DFT results

PBEsol gives Co9ZnGa2 in P4/mmm a volume of 11.0 Å³/atom.
PET-OMat-S (machine-learned potential) predicts that Cd4Zn2S3Te3 in Cm (biaxially strained by +0.5% in the (001) plane) has a volume of 28.9 Å³/atom.
AM05 gives InAl5As5Sb in Cm a computed band gap of 1.08 eV.
LDA gives PdTaF6 in Fm-3m an energy of formation of -2.58 eV/atom.
PBEsol predicts that In4NPSb2 in P3m1 has an energy of formation of 0.14 eV/atom.
r2SCAN gives Lu2N in P6_3mc a density of states within about 0.2 eV of the Fermi level of 0.630 states/eV per atom.
HSE03 predicts that ordered MoReS1.5Te2.5 in P3m1 (under 2 GPa pressure) has a net moment of 0.07 μB/atom.
WC gives cubic zinc(II) selenide a computed smallest direct gap of 1.330 eV. Measurements on it find a band gap of 2.58 eV (298 K).
EAM (force field) predicts that Pd7Al in I4/mmm (remark: without LO-TO splitting) has a top optical phonon of 274 cm-1.
HSE06+D3(BJ) predicts that HfPtVS6 in P-31m has a largest spin moment on one atom of 1.407 μB.
r2SCAN predicts that In5Ga2PSb6 in R3m (biaxially strained by +2% in the (0001) plane) has a computed band gap of 0.00 eV.
PET-OMat-S (machine-learned potential) gives SnGe in P-6m2 a volume of 30.0 Å³/atom.
PBEsol gives Fe2Co9Pd in P3m1 (+2% [0001] uniaxial strain, lateral dimensions fixed) a mean distance to the nearest neighbour of 2.460 Å, a shortest distance from Pd to its first shell of neighbours of 2.499 Å and a longest distance from Pd to its first shell of neighbours of 2.696 Å.
HSE06 predicts that Li2MnGeSe4 in I-42m (remark: doubtful) has a mean electron mass of 0.59 m_e.
PBEsol predicts that InAl3AsSb3 in Pmm2 has a volume of 28.8 Å³/atom.
r2SCAN+rVV10 gives C20H10N2 in P-1 a hole mass (harmonic mean over directions) of 3.001 m_e.
MACE-MPA-0 (machine-learned potential) gives Mn2Pt5Co in P3m1 a volume of 14.8 Å³/atom.
r2SCAN gives Hf3Nb4N7 in C2/m an elastic Debye temperature of 562.4 K.
HSE06 predicts that ordered ZnSiP1.5Sb0.5 in C2 has an energy of formation of -0.26 eV/atom.
PET-MAD-S 1.6 (machine-learned potential) gives CsNa2CdF5 in Immm a lowest optical phonon at the zone centre (negative if imaginary) of -75.70 cm⁻¹.
rev-vdW-DF2 predicts that dinitrogen monoxide in Pnma (+1.12% shear deformation between [001] and [100]) has an energy relative to the unstrained cell of 0.022 meV/atom and a shear stress of 0.045 GPa.
HSE06 predicts that Sr2FeAsO6 in I4/m (antiferromagnetic order between adjacent (101) planes) (remark: doubtful: it includes the strain energy of another functional's geometry) has an energy relative to the ferromagnetic start of -17.48 meV per Fe atom.
r2SCAN+D4 predicts that C6H5BrN2 in P-1 has an energy of formation of -0.06 eV/atom.
r2SCAN predicts that K3CuS2 in I4_1/amd has a volume of 28.6 Å³/atom.
PBEsol predicts that WNi2 in I4/mmm has a lowest optical phonon at the zone centre (negative if imaginary) of 140.4 cm⁻¹.
BLYP predicts that MgNi5Sn in P4/mmm (fixed MgPd5Sn cell) has a net moment of 0.18 μB/atom.
LDA predicts that Nb3Ru4Al in R-3m (fixed Nb3Ru4In cell) (remark: doubtful: the average over energy may be far from the value at the Fermi level itself, and can even change the other way) has a density of states within about 0.2 eV of the Fermi level of 1.026 states/eV per atom.
PBEsol predicts that Zr2SiC in P63/mmc (+1% biaxial strain in the (0001) plane) has a density of states within about 0.2 eV of the Fermi level of 0.362 states/eV per atom, an energy relative to the unstrained cell of 2.847 meV/atom and a mean in-plane stress, positive in tension of 2.825 GPa.
r2SCAN gives NaFeAlH6 in P312 (biaxially strained by +1.5% in the (0001) plane) a mean electron mass of 1.09 m_e.
PBEsol predicts that V6Cr5Al in Immm has a density of states within about 0.4 eV of the Fermi level of 0.907 states/eV per atom, a shear modulus (Hill average) of 68.93 GPa, a Young's modulus (Hill average) of 187.4 GPa, a Poisson's ratio (Hill average) of 0.359, a longitudinal speed of sound in a polycrystal of 6.837 km/s and a transverse speed of sound in a polycrystal of 3.204 km/s.
PET-OMat-S (machine-learned potential) predicts that 15R-carborundum (+2.25% shear deformation between [11-20] and [1-100]) has an energy relative to the unstrained cell of 3.063 meV/atom and a shear stress of 4.188 GPa.
HSE06 predicts that Zr2Fe3Ni in R-3m (remark: not the ground state; doubtful) has a volume of 15.7 Å³/atom.